First-principles data

| Formula | Symmetry | Functional | Result |
|---|---|---|---|
| barium strontium rhenium oxide Ba₂SrRe₂O₉ | #166 | HSE06 | theoretical E_gap 0.55 eV |
| Ca4TcN5 | I4 | r²SCAN | atomic volume 13.8 Å³ per atom |
| C12H14CuN4O4 | P21 | r²SCAN+rVV10 | average Bader volume of Cu 12.1 Å3; average Bader volume of C 8.8 Å3; average Bader volume of O 15.7 Å3; average Bader volume of N 12.1 Å3; average Bader volume of H 6.0 Å3 |
| Sr2PbUS6 | R3 | r²SCAN shifted to the HSE06 gap+SOC | long-wavelength index of refraction 2.68; high-frequency dielectric constant 7.16; refractive index at a wavelength of 589 nm 3.19; birefringence in the long-wavelength limit 0.002; birefringence value (Δn) at λ = 589 nm 0.125; photon energy hν at the 1 per micron onset of direct absorption 1.56 eV |
| Y-Mg-Ir compound YMg₅Ir | #63 | r²SCAN | shear modulus G 30.3 GPa; elastic modulus 77.2 GPa; ν 0.27; theoretical density 4.39 g/cm^3; bulk modulus under hydrostatic loading 56.4 GPa; universal elastic anisotropy index 1.1 |
| Sr-Au-Zn-Ga compound Sr₂Au₄Zn₃Ga | #115 | r²SCAN | average Bader volume of Sr 19.1 Å3; average Bader volume of Au 27.6 Å3; average Bader volume of Zn 15.6 Å3; average Bader volume of Ga 17.6 Å3 |
| VRuRh4 | Cmmm | r²SCAN | CIELAB lightness L* 90; a* (CIELAB colour) 0.00; CIE b* 0.00; CIELAB chroma C* 1 |
| strontium gallium antimonide Sr₃GaSb₃ | #14 | r²SCAN+rVV10 | Ga 4s orbital occupancy per atom 1.2; mean energy of the filled gallium 4s states measured from the valence band edge -7.20 eV; Ga 4p orbital occupancy per atom 2.2; Sb 5s orbital occupancy per atom 1.7; mean energy of the filled antimony 5s states measured from the valence band edge -8.73 eV; Sb 5p orbital occupancy per atom 4.4 |
| C₁₂H₁₁ClN₄O | #2 | r²SCAN+SOC | SOC-induced valence-band spin splitting 0.00 meV; valence-band spin-splitting coefficient α 0.00 eV Å; conduction-band spin splitting 0.00 meV; conduction band spin splitting parameter α_c 0.00 eV Å |
| strontium palladium germanide Sr₂Pd₂Ge | #15 | r²SCAN | intraband plasma frequency 2.62 eV; Fermi velocity v_F (rms) 3.23 ×10⁵ m/s; electrical resistivity times electron MFP 25.1 ×10⁻¹⁶ Ω m²; lowest plasma frequency ω_p 2.14 eV; maximum plasma frequency 3.35 eV; ρ_0λ along the best axis 16.4 ×10⁻¹⁶ Ω m² |
| Mn-Pt-Sn compound MnPt₂Sn₄ | #166 | r²SCAN | maximum sphere-projected spin moment 3.97 Bohr magnetons |
| Zr₅SbP₂ | #140 | r²SCAN | hyperbolic spectral bandwidth Δ(ħω) 0.00 eV; average interband dielectric loss factor ε″ over the 800–2500 nm band 40 |
| Zr-Ta-Fe compound Zr₄TaFe₅ | #123 | r²SCAN | magnetic moment 0.00 μ_B/atom |
| Cr-Rh-Zn compound Cr₅Rh₆Zn | #71 | r²SCAN | atomic volume 13.6 Å³ per atom |
| BaCuBS₃ | #12 | HSE06 | theoretical min. direct gap 2.12 eV; theoretical fundamental gap including spin–orbit effects 2.09 eV |
| C₁₃H₁₀BrClN₂PdS | #2 | r²SCAN+rVV10 | E_form 0.02 eV/atom |
| Gd-Pd-Cd compound Gd₂Pd₂Cd | #127 | r²SCAN | average Bader volume of Gd 18.2 Å3; average Bader volume of Pd 24.7 Å3; average Bader volume of Cd 26.1 Å3 |
| AgSe₃I | #53 | r²SCAN+rVV10 | average Bader volume of Ag 21.6 Å3; average Bader volume of Se 26.9 Å3; average Bader volume of I 40.2 Å3 |
| LaVON | P4/nmm | r²SCAN | ρλ along the worst axis 222 ×10⁻¹⁶ Ω m² |
| lanthanum gold aluminum germanide La₂Au₄Al₃Ge | #115 | r²SCAN | intensity reflection coefficient at 450 nm 52 %; intensity reflection coefficient at 550 nm 57 %; intensity reflection coefficient at 633 nm 55 %; intensity reflection coefficient at 650 nm 53 % |
| La₂ZrN₂Se₂ | #139 | r²SCAN | electron DOS effective mass 1.0 m_0; conduction band effective density of states N_c at 300 K 2.5e+19 cm^-3; energy separation to the next conduction band 0.25 eV; hole eff. mass 0.46 m_0; DOS effective mass m*_DOS (holes) 0.86 m_0; valence band effective density of states N_v at 300 K 2e+19 cm^-3 |
| Y-Ni-Al compound Y₄Ni₆Al₂₃ | #12 | r²SCAN | shear modulus G 69.9 GPa; elastic modulus 172 GPa; ν 0.23; theoretical density 4.12 g/cm^3; bulk modulus under hydrostatic loading 106 GPa; universal elastic anisotropy index 0.35 |
| sodium scandium technetium oxide Na₂Sc₂TcO₆ | #12 | r²SCAN | absolute value of the nuclear quadrupole coupling constant of scandium 16.5 MHz; maximum scandium nuclear quadrupole resonance (NQR) frequency 3.52 MHz; principal EFG component V_zz at the Tc site -3.76 ×10²¹ V/m²; η_Q(Tc) 0.99; absolute value of the nuclear quadrupole coupling constant of technetium 11.7 MHz; maximum technetium nuclear quadrupole resonance (NQR) frequency 1.79 MHz |
| radium cerium oxide Ra₄Ce₃O₁₀ | #139 | r²SCAN | hull distance 3 meV/atom; cohesive energy (E_coh) 5.99 eV/atom; theoretical density 7.74 g/cm^3; spin-orbit-corrected formation energy per atom -3.271 eV/atom |